Simulation summary

| Formula | Symmetry | Theory | Result |
|---|---|---|---|
| GaZnZr₂ | P2₁/m, No. 11 | r²SCAN | quadrupole coupling size (Ga) 17.5 MHz; highest NQR line (Ga) 8.94 MHz |
| GaInS₂ | I4/mcm, No. 140 | r²SCAN | quadrupole coupling size (Ga) 6.84 MHz; highest NQR line (Ga) 3.42 MHz; field gradient Vzz (S) -5.63 ×10²¹ V/m²; field gradient's asymmetry (S) 0.42; quadrupole coupling size (S) 9.44 MHz; highest NQR line (S) 4.86 MHz |
| Al₃AuPdNiZr₃ | P6̄, No. 174 | r²SCAN | quadrupole coupling size (Ni) 10.9 MHz; highest NQR line (Ni) 5.45 MHz; field gradient Vzz (Pd) 3.10 ×10²¹ V/m²; field gradient's asymmetry (Pd) 0.00; quadrupole coupling size (Pd) 49.4 MHz; highest NQR line (Pd) 14.8 MHz |
| calcium hafnate | P4/mbm, No. 127 | r²SCAN | quadrupole coupling size (Hf) 292 MHz; highest NQR line (Hf) 62.5 MHz |
| Zn₂ScGe | P4/mmm, No. 123 | r²SCAN | quadrupole coupling size (Zn) 8.13 MHz; highest NQR line (Zn) 2.17 MHz; field gradient Vzz (Ge) 14.5 ×10²¹ V/m²; field gradient's asymmetry (Ge) 0.00; quadrupole coupling size (Ge) 68.6 MHz; highest NQR line (Ge) 11.4 MHz |
| MgNa₂S₂ | Ibam, No. 72 | r²SCAN | quadrupole coupling size (Mg) 5.28 MHz; highest NQR line (Mg) 1.58 MHz; field gradient Vzz (S) -1.79 ×10²¹ V/m²; field gradient's asymmetry (S) 0.58; quadrupole coupling size (S) 3.00 MHz; highest NQR line (S) 1.58 MHz |
| Ta₂SrBaO₇ | Immm, No. 71 | r²SCAN | quadrupole coupling size (Ta) 1116 MHz; highest NQR line (Ta) 233 MHz |
| RuAsTe | P2₁/c, No. 14 | r²SCAN | quadrupole coupling size (As) 157 MHz; highest NQR line (As) 79.4 MHz; field gradient Vzz (Te) -18.1 ×10²¹ V/m²; field gradient's asymmetry (Te) 0.14 |
| NaCuZn2Cl6 | C2/c | r2SCAN+rVV10 | quadrupole coupling size (Cu) 25.9 MHz; highest NQR line (Cu) 13.3 MHz; field gradient Vzz (Zn) 1.66 ×10²¹ V/m²; field gradient's asymmetry (Zn) 0.66; quadrupole coupling size (Zn) 4.91 MHz; highest NQR line (Zn) 1.37 MHz |
| AlScBa₂S₅ | Cmc2₁, No. 36 | r2SCAN+rVV10 | quadrupole coupling size (Al) 5.41 MHz; highest NQR line (Al) 1.51 MHz |
| NiCo | I4₁/amd, No. 141 | r²SCAN | quadrupole coupling size (Ni) 1.77 MHz; highest NQR line (Ni) 0.884 MHz |
| InRhHf | P6̄2m, No. 189 | r²SCAN | quadrupole coupling size (In) 196 MHz; highest NQR line (In) 32.5 MHz |
| CoLa₄Sb₂ | I4/mmm, No. 139 | r2SCAN+rVV10 | quadrupole coupling size (Sb) 36.0 MHz; highest NQR line (Sb) 10.8 MHz |
| W₂GaLiO₈ | P2/c, No. 13 | r²SCAN | quadrupole coupling size (Ga) 9.19 MHz; highest NQR line (Ga) 5.06 MHz; field gradient Vzz (W) 19.9 ×10²¹ V/m²; field gradient's asymmetry (W) 0.72 |
| Bi₂MnLa₆ | P6̄2m, No. 189 | r2SCAN+rVV10 | quadrupole coupling size (Bi) 34.6 MHz; highest NQR line (Bi) 5.76 MHz |
| Hf₂CrMg₃N₆ | C2/m, No. 12 | r²SCAN | quadrupole coupling size (Hf) 307 MHz; highest NQR line (Hf) 62.8 MHz |